Relaxed structures from a DFT study of Ba on Mg's site in MgZn3Se4 (P-43m)

They can include metastable forms and reference structures, such as a clean host or a free molecule. Learned potentials proposed many of the starting structures, and made any amorphous part.

A periodic cell (BaMg5Se24Zn18, charge -2), relaxed in HSE06:
48
Lattice="-5.7376 -5.7376 5.7376 -5.7376 5.7376 5.7376 -5.7376 0 -11.4751" pbc="T T T"
Se -9.979 -1.598 -7.094
Se -7.022 1.758 -7.039
Mg -11.371 0.035 -5.761
Mg -5.716 0.026 -5.791
Zn -8.685 3.035 -5.772
Zn -8.602 -2.977 -5.679
Se -12.622 3.597 -4.525
Se -7.121 -1.499 -4.332
Se -12.852 -1.427 -4.293
Se -9.785 1.367 -4.28
Se -10.001 -4.253 -4.18
Zn -8.326 0.043 -2.864
Zn -2.924 0.074 -2.894
Zn -14.375 -0.148 -2.808
Zn -11.344 2.582 -2.811
Zn -11.219 -2.678 -2.743
Se -4.214 -1.549 -1.569
Se -7.162 -4.247 -1.476
Se -10.002 4.229 -1.489
Se -9.817 -1.283 -1.405
Se -12.927 1.348 -1.41
Se -6.977 1.407 -1.357
Se -15.879 -1.216 -1.258
Zn -8.493 2.882 -0.076
Zn -8.568 -2.869 -0.017
Mg -11.466 -0.049 0.062
Mg -5.328 -0.084 0.251
Se -4.42 2.064 1.237
Se -9.96 1.512 1.345
Se -10.033 -4.222 1.423
Se -7.141 -1.514 1.397
Se -12.966 -1.432 1.535
Ba -1.612 0.784 1.538
Se -7.269 4.369 1.459
Zn -3.681 -1.462 1.869
Zn -8.509 0.044 2.631
Zn -11.425 2.847 2.798
Zn -11.482 -2.858 2.87
Zn -14.36 0.041 2.905
Zn -5.789 -2.913 2.954
Zn -5.688 3.157 2.968
Se -10.059 -1.208 4.039
Se -7.059 1.363 4.06
Se -7.317 -4.218 4.254
Zn -8.661 -2.521 5.461
Zn -8.562 2.612 5.525
Mg -11.484 0.005 5.749
Se -9.994 1.397 7.222

A periodic cell (BaMg5Se24Zn18, charge -1, net moment 1 μB), relaxed in HSE06 with forces of up to 0.12 eV/Å left:
48
Lattice="-5.7376 -5.7376 5.7376 -5.7376 5.7376 5.7376 -5.7376 0 -11.4751" pbc="T T T"
Se -7.176 1.414 -7.283
Se -10.037 -1.485 -7.167
Mg -5.712 0.002 -5.825
Zn -8.539 2.777 -5.758
Zn -8.509 -2.772 -5.71
Se -9.974 1.418 -4.274
Se -7.099 -1.382 -4.246
Se -13.105 3.922 -4.098
Se -9.657 -3.983 -3.942
Zn -2.981 -0.005 -3.011
Zn -14.306 -0.06 -2.871
Zn -8.579 -0.003 -2.864
Zn -5.723 -2.854 -2.844
Zn -11.447 -2.793 -2.801
Zn -11.454 2.71 -2.809
Se -4.23 -1.482 -1.469
Se -7.193 1.489 -1.492
Se -9.996 4.229 -1.499
Se -7.134 -4.208 -1.357
Se -10 -1.362 -1.4
Se -12.971 1.413 -1.382
Mg -5.704 0.028 -0.078
Zn -8.604 -2.8 0.007
Zn -8.612 2.851 -0.017
Mg -11.501 0.009 0.089
Se -10.083 -4.211 1.363
Se -7.205 -1.35 1.397
Se -4.214 1.409 1.395
Se -12.982 -1.472 1.485
Se -10.018 1.492 1.483
Se -7.245 4.233 1.463
Zn -11.487 -2.846 2.841
Zn -5.752 -2.773 2.782
Zn -2.874 -0.091 2.845
Zn -5.736 2.758 2.778
Zn -8.63 0 2.86
Zn -14.225 0.009 2.994
Se -7.518 -3.997 3.899
Se -4.144 4.038 4.12
Se -7.216 1.421 4.244
Se -10.09 -1.396 4.25
Zn -8.661 -2.805 5.688
Mg -5.753 0.007 5.746
Zn -8.668 2.725 5.724
Ba -5.809 -5.517 5.808
Mg -11.506 -0.011 5.813
Se -7.18 -1.497 7.17
Se -10.057 1.415 7.272

A periodic cell (BaMg5Se24Zn18, charge +3, net moment 1 μB), relaxed in HSE06 with forces of up to 0.18 eV/Å left:
48
Lattice="-5.7376 -5.7376 5.7376 -5.7376 5.7376 5.7376 -5.7376 0 -11.4751" pbc="T T T"
Zn -8.79 -0.08 -8.394
Se -7.287 1.447 -7.201
Se -10.1 -1.578 -7.03
Zn -8.417 -2.961 -5.843
Mg -5.767 -0.06 -5.818
Mg -11.464 -0.001 -5.62
Zn -8.418 2.902 -5.558
Se -7.181 -1.521 -4.311
Se -9.917 1.479 -4.312
Se -13.278 3.789 -3.753
Zn -3.006 -0.005 -3.061
Zn -8.529 -0.001 -2.947
Zn -14.243 0.221 -2.769
Zn -11.19 2.84 -2.795
Zn -5.632 2.761 -2.814
Zn -11.824 -2.544 -2.543
Se -7.194 -4.208 -1.56
Se -9.936 -1.501 -1.572
Se -7.182 1.447 -1.486
Se -9.874 4.361 -1.492
Se -4.15 -1.457 -1.432
Se -12.648 1.446 -1.442
Se -15.409 -0.865 -0.817
Zn -8.594 -2.892 -0.051
Mg -5.706 0.003 -0.078
Ba -1.123 -0.048 -0.05
Zn -8.563 2.885 -0.052
Mg -11.246 -0.037 0.048
Se -15.437 0.828 0.874
Se -10.068 -4.283 1.323
Se -7.226 -1.386 1.361
Se -12.655 -1.525 1.504
Se -4.22 1.425 1.473
Se -9.905 1.536 1.475
Se -7.173 4.3 1.468
Zn -6.066 2.515 2.576
Zn -5.696 -2.699 2.747
Zn -14.1 -0.115 2.808
Zn -11.403 2.891 2.834
Zn -8.596 0.01 2.851
Se -7.654 -3.748 3.804
Se -10.084 -1.355 4.241
Se -7.195 1.425 4.364
Mg -11.566 0.059 5.685
Zn -8.789 -2.657 5.767
Zn -8.74 2.688 5.805
Se -7.33 -1.392 7.256
Se -10.123 1.379 7.289

A periodic cell (BaMg5Se24Zn18, charge +2), relaxed in HSE06 with forces of up to 0.21 eV/Å left:
48
Lattice="-5.7376 -5.7376 5.7376 -5.7376 5.7376 5.7376 -5.7376 0 -11.4751" pbc="T T T"
Se -7.261 1.435 -7.178
Se -10.077 -1.526 -7.114
Zn -8.482 -2.916 -5.863
Mg -11.443 0.038 -5.719
Mg -5.759 -0.047 -5.729
Zn -8.219 2.75 -5.358
Se -7.284 -1.474 -4.275
Se -10.01 1.576 -4.292
Zn -14.057 0.466 -2.973
Zn -11.349 3.21 -3.014
Zn -5.767 -2.83 -2.884
Zn -8.65 0.041 -2.895
Zn -3.009 0.158 -2.815
Zn -5.598 2.724 -2.607
Zn -11.861 -2.513 -2.515
Se -12.593 1.762 -1.571
Se -7.24 -4.192 -1.475
Se -10.016 -1.451 -1.477
Se -4.263 -1.484 -1.47
Se -9.914 4.446 -1.519
Se -7.252 1.413 -1.388
Se -14.525 -0.833 -0.854
Zn -8.739 2.877 -0.084
Zn -8.654 -2.86 0.035
Mg -5.753 -0.098 -0.012
Mg -11.528 0.021 -0.02
Se -15.376 0.737 0.731
Se -10.076 -4.266 1.451
Se -7.284 -1.429 1.504
Se -1.612 -1.351 1.504
Se -4.348 1.443 1.509
Se -10.055 1.499 1.465
Se -7.337 4.307 1.471
Se -12.573 -1.543 1.716
Zn -6.442 2.223 2.274
Zn -14.122 -0.039 2.798
Zn -8.768 -0.041 2.88
Zn -5.907 -2.814 2.977
Zn -3.025 -0.041 2.971
Se -7.329 -4.195 4.363
Se -10.028 -1.435 4.416
Se -7.349 1.449 4.372
Ba -6.048 4.569 4.548
Mg -11.572 0.032 5.736
Zn -8.672 -2.828 5.836
Zn -8.808 2.905 5.948
Se -7.269 -1.355 7.229
Se -10.179 1.462 7.334

A periodic cell (BaMg5Se24Zn18, charge +3, net moment 1 μB), relaxed in DD-RSH-CAM with forces of up to 0.17 eV/Å left:
48
Lattice="-5.7376 -5.7376 5.7376 -5.7376 5.7376 5.7376 -5.7376 0 -11.4751" pbc="T T T"
Zn -8.795 -0.092 -8.376
Se -7.278 1.442 -7.209
Se -10.117 -1.582 -7.006
Zn -8.418 -2.966 -5.838
Mg -5.772 -0.064 -5.828
Mg -11.466 -0.001 -5.607
Zn -8.423 2.907 -5.571
Se -7.169 -1.515 -4.317
Se -9.916 1.478 -4.317
Se -13.285 3.773 -3.741
Zn -3.017 -0.008 -3.083
Zn -8.521 0.001 -2.948
Zn -14.246 0.215 -2.761
Zn -11.191 2.834 -2.787
Zn -5.629 2.773 -2.82
Zn -11.798 -2.557 -2.555
Se -7.19 -4.208 -1.558
Se -9.93 -1.49 -1.566
Se -7.17 1.451 -1.486
Se -9.878 4.369 -1.492
Se -4.143 -1.455 -1.429
Se -12.641 1.426 -1.424
Se -15.456 -0.871 -0.824
Mg -5.703 0.004 -0.087
Ba -1.147 -0.048 -0.072
Zn -8.556 2.894 -0.053
Zn -8.586 -2.885 -0.049
Mg -11.235 -0.04 0.053
Se -15.474 0.828 0.874
Se -10.084 -4.283 1.303
Se -7.21 -1.373 1.359
Se -12.655 -1.516 1.49
Se -4.213 1.41 1.467
Se -9.897 1.535 1.472
Se -7.158 4.302 1.475
Zn -6.036 2.529 2.591
Zn -5.688 -2.699 2.746
Zn -14.107 -0.109 2.801
Zn -11.397 2.895 2.835
Zn -8.583 0.017 2.861
Se -7.67 -3.74 3.796
Se -10.094 -1.336 4.246
Se -7.173 1.431 4.372
Mg -11.578 0.059 5.682
Zn -8.798 -2.643 5.774
Zn -8.745 2.669 5.812
Se -7.322 -1.395 7.26
Se -10.138 1.355 7.288

A periodic cell (BaMg5Se24Zn18, charge +2, net moment 2 μB), relaxed in DD-RSH-CAM:
48
Lattice="-5.7376 -5.7376 5.7376 -5.7376 5.7376 5.7376 -5.7376 0 -11.4751" pbc="T T T"
Zn -8.669 -0.047 -8.376
Se -7.107 1.421 -7.232
Se -9.913 4.183 -7.212
Se -10.131 -1.477 -7.08
Mg -5.715 -0.047 -5.755
Zn -8.482 2.842 -5.767
Zn -8.638 -2.849 -5.658
Mg -11.535 0.051 -5.667
Se -10.031 -4.323 -4.328
Se -12.933 -1.483 -4.275
Se -7.132 -1.491 -4.273
Se -9.888 1.41 -4.325
Se -13.215 3.677 -3.691
Zn -2.983 -0.102 -3.055
Zn -11.398 -2.886 -2.908
Zn -8.519 -0.035 -2.876
Zn -11.076 2.782 -2.771
Se -13.002 1.56 -1.565
Se -7.215 -4.205 -1.485
Se -10.035 -1.403 -1.51
Se -7.145 1.475 -1.498
Se -4.157 -1.48 -1.388
Se -9.861 4.316 -1.406
Zn -8.631 -2.8 -0.063
Ba -0.736 -0.165 -0.065
Mg -5.699 0.021 -0.064
Mg -11.444 0.055 -0.033
Zn -8.515 2.825 0.025
Se -10.039 -4.217 1.404
Se -12.915 -1.396 1.4
Se -7.225 -1.367 1.381
Se -4.141 1.343 1.426
Se -10.004 1.489 1.439
Se -7.13 4.205 1.514
Zn -5.658 -2.707 2.725
Zn -11.498 -2.807 2.826
Zn -14.308 0.058 2.819
Zn -8.607 0.048 2.851
Zn -5.585 2.785 2.854
Zn -11.413 2.87 2.893
Se -7.617 -3.833 3.806
Se -10.089 -1.359 4.238
Se -7.162 1.475 4.268
Mg -11.631 -0.005 5.698
Zn -8.752 -2.693 5.775
Zn -8.704 2.607 5.785
Se -10.158 1.333 7.234
Zn -8.632 -0.067 8.585

A periodic cell (BaMg5Se24Zn18, charge +2), relaxed in DD-RSH-CAM:
48
Lattice="-5.7376 -5.7376 5.7376 -5.7376 5.7376 5.7376 -5.7376 0 -11.4751" pbc="T T T"
Zn -8.661 -0.071 -8.363
Se -7.116 1.424 -7.231
Se -9.99 4.216 -7.16
Mg -5.706 -0.04 -5.756
Zn -8.506 2.854 -5.781
Mg -11.534 0.044 -5.661
Zn -8.643 -2.861 -5.649
Se -10.047 -4.333 -4.331
Se -12.946 -1.479 -4.259
Se -7.129 -1.487 -4.281
Se -9.882 1.4 -4.331
Se -13.18 3.636 -3.674
Zn -2.972 -0.127 -3.069
Zn -11.4 -2.883 -2.908
Zn -8.515 -0.041 -2.88
Zn -11.054 2.766 -2.759
Se -13.025 1.552 -1.551
Se -7.205 -4.213 -1.497
Se -10.025 -1.41 -1.508
Se -7.142 1.481 -1.516
Se -4.146 -1.481 -1.385
Se -9.852 4.323 -1.405
Zn -8.605 -2.796 -0.073
Mg -5.682 0.05 -0.074
Ba -0.85 -0.121 -0.008
Mg -11.44 0.058 -0.044
Zn -8.514 2.821 0.013
Se -10.012 -4.214 1.407
Se -12.914 -1.399 1.387
Se -7.206 -1.338 1.356
Se -4.12 1.343 1.438
Se -9.999 1.495 1.437
Se -7.117 4.198 1.499
Zn -5.673 -2.683 2.695
Zn -11.497 -2.804 2.815
Zn -14.308 0.058 2.806
Zn -8.597 0.055 2.84
Zn -5.581 2.79 2.866
Zn -11.412 2.875 2.886
Se -7.617 -3.843 3.784
Se -10.077 -1.361 4.231
Se -7.162 1.473 4.268
Se -4.4 -1.491 4.402
Mg -11.614 -0.004 5.695
Zn -8.741 -2.69 5.774
Zn -8.703 2.596 5.787
Se -10.156 1.331 7.244
Zn -8.664 -0.082 8.619

A periodic cell (BaMg5Se24Zn18, charge +1, net moment 1 μB), relaxed in DD-RSH-CAM with forces of up to 0.23 eV/Å left:
48
Lattice="-5.7376 -5.7376 5.7376 -5.7376 5.7376 5.7376 -5.7376 0 -11.4751" pbc="T T T"
Zn -8.647 -0.032 -8.467
Se -7.163 1.444 -7.22
Se -9.953 4.188 -7.22
Se -10.055 -1.498 -7.11
Mg -5.751 -0.051 -5.783
Zn -8.574 -2.91 -5.677
Mg -11.485 0.016 -5.696
Zn -8.565 2.835 -5.735
Se -9.996 -4.283 -4.254
Se -12.913 -1.479 -4.273
Se -7.158 -1.469 -4.262
Se -9.974 1.433 -4.275
Se -13.196 3.832 -3.871
Zn -2.978 -0.042 -3.08
Zn -11.41 -2.87 -2.859
Zn -8.571 -0.017 -2.876
Zn -14.306 -0.051 -2.816
Zn -11.343 2.692 -2.696
Se -7.191 -4.243 -1.478
Se -10.012 -1.42 -1.462
Se -7.172 1.466 -1.485
Se -4.164 -1.464 -1.449
Se -12.93 1.369 -1.36
Se -9.959 4.264 -1.438
Zn -8.599 -2.833 -0.058
Mg -5.679 0.032 -0.092
Ba -0.671 -0.001 -0.106
Zn -8.566 2.844 0.002
Mg -11.447 -0.043 0.077
Se -10.073 -4.233 1.356
Se -7.187 -1.36 1.35
Se -4.158 1.391 1.398
Se -12.951 -1.475 1.474
Se -9.993 1.479 1.462
Se -7.15 4.23 1.48
Zn -5.621 -2.698 2.691
Zn -11.491 -2.858 2.848
Zn -8.579 0.037 2.841
Zn -5.62 2.805 2.834
Zn -14.336 0.011 2.863
Zn -11.434 2.873 2.874
Se -7.591 -3.786 3.761
Se -10.077 -1.364 4.226
Se -7.143 1.451 4.253
Mg -11.557 0.012 5.727
Zn -8.653 2.688 5.738
Zn -8.713 -2.681 5.752
Se -10.054 1.358 7.231

A periodic cell (BaMg5Se24Zn18), relaxed in DD-RSH-CAM:
48
Lattice="-5.7376 -5.7376 5.7376 -5.7376 5.7376 5.7376 -5.7376 0 -11.4751" pbc="T T T"
Se -7.151 1.4 -7.264
Se -10.059 -1.485 -7.149
Mg -5.694 -0.006 -5.799
Zn -8.534 2.775 -5.757
Zn -8.511 -2.78 -5.722
Se -7.112 -1.383 -4.265
Se -10.004 1.45 -4.282
Se -13.147 3.996 -4.057
Se -9.722 -4.003 -3.991
Zn -2.952 0.002 -2.97
Zn -5.73 -2.86 -2.855
Zn -14.283 -0.042 -2.907
Zn -8.594 0.007 -2.874
Zn -11.453 -2.778 -2.79
Zn -11.471 2.757 -2.794
Se -4.24 -1.474 -1.468
Se -7.19 1.482 -1.487
Se -9.994 4.242 -1.482
Se -7.147 -4.238 -1.388
Se -10.012 -1.361 -1.398
Se -12.962 1.393 -1.389
Mg -5.717 0.014 -0.091
Zn -8.603 -2.818 -0.005
Zn -8.605 2.845 -0.006
Mg -11.489 0.008 0.088
Se -10.06 -4.237 1.379
Se -7.195 -1.359 1.389
Se -4.242 1.398 1.385
Se -12.968 -1.478 1.462
Se -10.018 1.483 1.478
Se -7.217 4.237 1.475
Zn -11.476 -2.862 2.848
Zn -5.751 -2.777 2.779
Zn -5.733 2.763 2.792
Zn -8.614 0.008 2.863
Zn -2.932 -0.045 2.904
Zn -14.255 0.003 2.959
Se -7.48 -4.004 3.978
Se -4.084 4.023 4.071
Se -10.094 -1.383 4.257
Se -7.201 1.448 4.274
Zn -8.693 -2.781 5.707
Mg -5.738 0.02 5.739
Zn -8.68 2.766 5.743
Ba -5.756 -5.649 5.753
Mg -11.519 -0.011 5.791
Se -7.156 -1.487 7.146
Se -10.061 1.395 7.252

A periodic cell (BaMg5Se24Zn18, charge -2), relaxed in DD-RSH-CAM with forces of up to 0.11 eV/Å left:
48
Lattice="-5.7376 -5.7376 5.7376 -5.7376 5.7376 5.7376 -5.7376 0 -11.4751" pbc="T T T"
Se -9.981 -1.582 -7.089
Se -7.024 1.75 -7.033
Mg -11.369 0.035 -5.757
Mg -5.719 0.025 -5.793
Zn -8.696 3.037 -5.776
Zn -8.601 -2.979 -5.684
Se -12.62 3.601 -4.53
Se -7.117 -1.495 -4.344
Se -12.844 -1.428 -4.298
Se -9.787 1.358 -4.285
Se -10.008 -4.255 -4.185
Zn -8.322 0.041 -2.863
Zn -2.926 0.072 -2.894
Zn -14.379 -0.148 -2.812
Zn -11.341 2.583 -2.809
Zn -11.219 -2.674 -2.74
Se -4.222 -1.545 -1.565
Se -7.158 -4.255 -1.472
Se -10.009 4.236 -1.484
Se -9.823 -1.272 -1.393
Se -12.923 1.338 -1.408
Se -6.967 1.397 -1.348
Se -15.892 -1.194 -1.245
Zn -8.49 2.881 -0.078
Zn -8.568 -2.87 -0.016
Mg -11.469 -0.049 0.066
Mg -5.326 -0.078 0.25
Se -4.417 2.062 1.241
Se -9.967 1.51 1.336
Se -10.039 -4.23 1.415
Se -7.127 -1.513 1.391
Se -12.961 -1.433 1.527
Ba -1.607 0.778 1.533
Se -7.263 4.373 1.453
Zn -3.672 -1.464 1.88
Zn -8.508 0.044 2.625
Zn -11.428 2.845 2.797
Zn -11.481 -2.862 2.872
Zn -14.361 0.04 2.901
Zn -5.793 -2.918 2.963
Zn -5.685 3.162 2.976
Se -10.072 -1.195 4.041
Se -7.043 1.349 4.06
Se -7.32 -4.226 4.264
Zn -8.662 -2.512 5.46
Zn -8.559 2.607 5.513
Mg -11.483 0.008 5.753
Se -9.998 1.4 7.216

A periodic cell (BaMg5Se24Zn18, charge +1, net moment 1 μB), relaxed in DD-RSH-CAM with forces of up to 0.12 eV/Å left:
48
Lattice="-5.7376 -5.7376 5.7376 -5.7376 5.7376 5.7376 -5.7376 0 -11.4751" pbc="T T T"
Se -7.191 1.389 -7.291
Zn -8.422 -2.721 -5.798
Mg -5.694 0.026 -5.816
Zn -8.611 2.777 -5.808
Ba -11.283 -5.417 -5.461
Se -7.102 -1.362 -4.261
Se -10.026 1.433 -4.306
Se -9.471 -3.814 -3.741
Zn -2.944 -0.043 -2.969
Zn -8.596 0.044 -2.883
Zn -11.521 2.751 -2.863
Zn -5.738 2.853 -2.904
Zn -11.528 -2.703 -2.701
Se -4.263 -1.475 -1.47
Se -7.195 1.48 -1.49
Se -10.052 4.214 -1.497
Se -7.186 -4.207 -1.437
Se -9.991 -1.346 -1.386
Se -12.993 1.369 -1.437
Mg -5.735 0.005 -0.075
Zn -8.61 -2.816 0.04
Zn -8.626 2.826 -0.023
Mg -11.51 0.023 0.075
Se -10.045 -4.259 1.389
Se -12.973 -1.516 1.413
Se -7.187 -1.393 1.415
Se -4.274 1.408 1.405
Se -7.239 4.232 1.427
Se -10.023 1.462 1.466
Zn -5.77 -2.851 2.779
Zn -5.779 2.783 2.79
Zn -2.962 -0.085 2.856
Zn -8.621 -0.012 2.857
Zn -11.432 2.889 2.857
Zn -14.201 -0.154 3.008
Se -7.411 -4.143 4.043
Se -4.223 4.11 4.134
Se -10.091 -1.42 4.238
Se -4.331 -1.531 4.32
Se -7.213 1.424 4.257
Zn -8.704 -2.85 5.669
Mg -5.757 -0.007 5.722
Zn -8.672 2.766 5.701
Mg -11.528 -0.033 5.751
Se -7.174 -1.531 7.134
Se -10.066 1.391 7.198
Se -7.367 4.06 7.304
Zn -8.615 -0.087 8.537

A periodic cell (BaMg5Se24Zn18, charge +4), relaxed in DD-RSH-CAM with forces of up to 0.12 eV/Å left:
48
Lattice="-5.7376 -5.7376 5.7376 -5.7376 5.7376 5.7376 -5.7376 0 -11.4751" pbc="T T T"
Zn -8.752 -0.083 -8.34
Se -7.255 1.453 -7.207
Se -10.085 -1.543 -6.986
Zn -8.471 -2.962 -5.772
Mg -5.787 -0.087 -5.827
Mg -11.485 0.001 -5.586
Zn -8.444 2.945 -5.611
Se -9.812 -4.901 -4.863
Se -4.386 1.433 -4.42
Se -7.156 -1.539 -4.302
Se -9.86 1.444 -4.339
Se -13.138 3.754 -3.734
Zn -3.018 -0.012 -3.111
Zn -8.486 -0.018 -2.932
Zn -14.321 0.136 -2.77
Zn -10.997 2.849 -2.798
Zn -5.68 2.771 -2.83
Zn -11.773 -2.575 -2.584
Se -7.219 -4.178 -1.568
Se -9.96 -1.447 -1.56
Se -12.755 1.563 -1.569
Se -4.106 -1.445 -1.394
Se -7.151 1.406 -1.432
Se -9.812 4.388 -1.444
Se -15.572 -0.857 -0.825
Zn -8.671 -2.917 -0.076
Mg -5.733 -0.089 -0.009
Ba -1.319 0.033 -0.007
Mg -11.294 0.05 -0.01
Zn -8.506 2.89 -0.013
Se -12.668 -1.479 1.446
Se -4.178 1.372 1.441
Se -7.287 -1.517 1.484
Se -9.911 1.542 1.46
Se -7.12 4.308 1.507
Zn -5.977 2.531 2.594
Zn -5.523 -2.738 2.775
Zn -14.113 -0.083 2.774
Zn -8.644 0.027 2.882
Zn -11.379 2.896 2.857
Se -7.564 -3.713 3.752
Se -10.158 -1.333 4.242
Se -7.144 1.397 4.332
Zn -8.824 -2.605 5.733
Mg -11.625 0.082 5.67
Zn -8.669 2.635 5.775
Se -10.094 1.35 7.223
Se -7.335 -1.42 7.252

A periodic cell (BaMg5Se24Zn18, charge +4), relaxed in DD-RSH-CAM:
48
Lattice="-5.7376 -5.7376 5.7376 -5.7376 5.7376 5.7376 -5.7376 0 -11.4751" pbc="T T T"
Zn -8.769 -0.092 -8.323
Se -7.254 1.447 -7.215
Se -10.114 -1.541 -6.97
Zn -8.48 -2.945 -5.774
Mg -5.788 -0.085 -5.83
Mg -11.5 0.007 -5.578
Zn -8.432 2.935 -5.611
Se -4.394 1.438 -4.428
Se -7.148 -1.544 -4.303
Se -9.853 1.432 -4.348
Se -13.159 3.698 -3.665
Zn -3.028 -0.003 -3.104
Zn -8.471 -0.017 -2.935
Zn -14.339 0.131 -2.793
Zn -5.676 2.776 -2.836
Zn -10.964 2.861 -2.817
Zn -11.776 -2.569 -2.582
Se -7.223 -4.169 -1.573
Se -9.961 -1.437 -1.566
Se -12.77 1.582 -1.601
Se -4.092 -1.444 -1.377
Se -7.143 1.41 -1.437
Se -9.807 4.389 -1.434
Se -15.543 -0.854 -0.816
Zn -8.675 -2.91 -0.073
Mg -5.726 -0.084 -0.016
Ba -1.252 0.019 0.007
Mg -11.284 0.059 -0.015
Zn -8.493 2.888 -0.009
Se -15.521 0.83 0.873
Se -12.66 -1.472 1.434
Se -4.169 1.36 1.438
Se -7.29 -1.501 1.472
Se -9.911 1.542 1.456
Se -7.124 4.309 1.518
Zn -5.976 2.52 2.585
Zn -5.536 -2.739 2.777
Zn -14.103 -0.09 2.782
Zn -8.645 0.025 2.885
Zn -11.365 2.9 2.866
Se -7.6 -3.683 3.723
Se -10.169 -1.323 4.24
Se -7.147 1.402 4.335
Zn -8.837 -2.61 5.723
Mg -11.645 0.079 5.666
Zn -8.678 2.621 5.793
Se -7.343 -1.426 7.247
Se -10.126 1.338 7.221

A periodic cell (BaMg5Se24Zn18, charge -1, net moment 1 μB), relaxed in DD-RSH-CAM with forces of up to 0.14 eV/Å left:
48
Lattice="-5.7376 -5.7376 5.7376 -5.7376 5.7376 5.7376 -5.7376 0 -11.4751" pbc="T T T"
Ba -5.855 0.038 -11.284
Se -9.92 -1.338 -7.286
Se -7.139 1.481 -7.159
Zn -8.548 -2.722 -5.799
Mg -5.686 0.01 -5.787
Zn -8.566 2.81 -5.711
Se -7.09 -1.405 -4.275
Se -9.981 1.385 -4.286
Se -9.719 -3.952 -4.035
Se -13.174 3.744 -4.031
Zn -5.711 -2.849 -2.85
Zn -14.304 -0.04 -2.893
Zn -8.573 -0.03 -2.884
Zn -2.942 0.06 -2.922
Zn -11.481 -2.798 -2.802
Zn -11.457 2.633 -2.784
Se -7.216 1.483 -1.494
Se -10.03 4.25 -1.52
Se -7.142 -4.231 -1.383
Se -4.226 -1.474 -1.442
Se -10.012 -1.372 -1.4
Se -12.974 1.352 -1.331
Mg -5.748 0.012 -0.094
Zn -8.605 -2.823 0.003
Zn -8.638 2.861 -0.028
Mg -11.489 -0.024 0.112
Se -10.064 -4.221 1.413
Se -7.183 -1.396 1.392
Se -4.394 1.49 1.371
Se -12.983 -1.455 1.518
Se -10.016 1.476 1.475
Se -7.301 4.278 1.46
Zn -2.625 0.187 2.557
Zn -5.667 -2.733 2.828
Zn -8.615 -0.03 2.839
Zn -5.821 2.826 2.809
Zn -11.48 -2.838 2.878
Zn -14.283 0.064 2.949
Se -7.382 -4.011 4.013
Se -4.132 4.046 4.095
Se -7.22 1.399 4.244
Se -10.055 -1.412 4.277
Mg -5.703 -0.018 5.681
Zn -8.704 2.656 5.729
Zn -8.637 -2.861 5.763
Mg -11.535 -0.052 5.775
Se -7.151 -1.457 7.149
Se -10.123 1.352 7.256

A periodic cell (BaMg5Se24Zn18, charge +2), relaxed in DD-RSH-CAM with forces of up to 0.20 eV/Å left:
48
Lattice="-5.7376 -5.7376 5.7376 -5.7376 5.7376 5.7376 -5.7376 0 -11.4751" pbc="T T T"
Zn -8.646 -0.017 -8.408
Se -7.167 1.47 -7.201
Se -10.049 -1.499 -7.088
Se -10.039 4.267 -7.148
Mg -5.775 -0.055 -5.773
Mg -11.491 0.023 -5.673
Zn -8.596 2.883 -5.744
Zn -8.612 -2.933 -5.631
Se -10.077 -4.348 -4.302
Se -12.927 -1.479 -4.265
Se -7.158 -1.496 -4.26
Se -9.944 1.419 -4.276
Se -13.178 3.773 -3.799
Zn -2.954 -0.03 -3.124
Zn -11.405 -2.886 -2.88
Zn -8.544 -0.032 -2.871
Zn -14.347 -0.091 -2.803
Zn -11.241 2.687 -2.68
Se -7.197 -4.235 -1.505
Se -10.022 -1.421 -1.485
Se -7.153 1.444 -1.465
Se -4.11 -1.441 -1.434
Se -12.978 1.407 -1.401
Se -9.942 4.28 -1.418
Zn -8.619 -2.849 -0.091
Mg -5.656 0.01 -0.051
Ba -0.937 0.014 -0.059
Zn -8.537 2.85 0.005
Mg -11.44 -0.024 0.053
Se -10.08 -4.233 1.345
Se -7.21 -1.42 1.386
Se -4.112 1.394 1.392
Se -9.981 1.497 1.449
Se -12.959 -1.456 1.461
Se -7.118 4.232 1.477
Zn -5.552 -2.736 2.711
Zn -11.499 -2.86 2.835
Zn -14.359 0.023 2.839
Zn -8.577 0.056 2.831
Zn -5.573 2.839 2.845
Zn -11.413 2.878 2.881
Se -7.523 -3.773 3.739
Se -10.078 -1.353 4.194
Se -7.104 1.449 4.23
Zn -8.705 -2.641 5.708
Mg -11.57 0.014 5.692
Zn -8.625 2.64 5.704
Se -10.032 1.345 7.199

A periodic cell (BaMg5Se24Zn18, charge +2), relaxed in DD-RSH-CAM:
48
Lattice="-5.7376 -5.7376 5.7376 -5.7376 5.7376 5.7376 -5.7376 0 -11.4751" pbc="T T T"
Zn -8.673 -0.048 -8.371
Se -7.145 1.449 -7.238
Se -10.016 4.245 -7.154
Se -10.106 -1.474 -7.058
Mg -5.757 -0.056 -5.792
Zn -8.542 2.872 -5.776
Mg -11.546 0.034 -5.651
Zn -8.627 -2.867 -5.634
Se -10.034 -4.322 -4.308
Se -7.123 -1.5 -4.264
Se -9.886 1.389 -4.324
Se -13.184 3.656 -3.685
Zn -2.973 -0.041 -3.092
Zn -11.398 -2.877 -2.894
Zn -8.511 -0.045 -2.87
Zn -11.059 2.757 -2.76
Se -13.016 1.548 -1.555
Se -7.2 -4.195 -1.499
Se -10.031 -1.399 -1.499
Se -7.136 1.453 -1.481
Se -4.108 -1.451 -1.392
Se -9.862 4.311 -1.404
Zn -8.648 -2.833 -0.073
Mg -5.691 -0.006 -0.042
Ba -0.883 -0.049 0.019
Mg -11.451 0.051 -0.02
Zn -8.506 2.829 0.023
Se -10.083 -4.247 1.352
Se -12.928 -1.41 1.401
Se -7.224 -1.431 1.412
Se -4.127 1.354 1.417
Se -9.991 1.488 1.438
Se -7.129 4.221 1.506
Zn -5.553 -2.731 2.725
Zn -11.503 -2.842 2.805
Zn -8.609 0.035 2.845
Zn -14.303 0.052 2.825
Zn -5.582 2.812 2.855
Zn -11.379 2.883 2.896
Se -7.549 -3.781 3.76
Se -10.108 -1.368 4.215
Se -7.139 1.446 4.239
Zn -8.748 -2.672 5.735
Mg -11.626 -0.003 5.685
Zn -8.652 2.605 5.748
Se -7.219 -1.491 7.218
Se -10.107 1.324 7.19
Zn -8.662 -0.089 8.62
